Simulation summary

Calculations on Ge on Al's site next to O on N's site in wurtzite AlN (space group P63mc) (in its lowest form at each charge) with DFT-HSE06 (remark: not checked against measurements) yield a relaxation volume (charge 0) of 5.5 Å³, a slope of the formation energy with tensile biaxial strain in the (001) plane (charge 0) of -120 meV/%, a slope of the formation energy with tensile strain under uniaxial stress along [100] (charge 0, minimum over orientations) of -72 meV/% and a slope of the formation energy with tensile strain under uniaxial stress along [100] (charge 0, maximum over orientations) of 17 meV/%.
Calculations on the reaction N2H4* → 2 NH2* on Ru(0001) precovered with 0.6 cymene per nm² (1.59 nm² cell, cymene: p-cymene) with optB88-vdW//rev-vdW-DF2 (remark: the same calculation in rev-vdW-DF2 missed its lab check on clean surfaces' barriers) yield an activation barrier from the adsorbed reactant of 0.25 eV and a reverse activation barrier from the separately adsorbed products of 2.06 eV.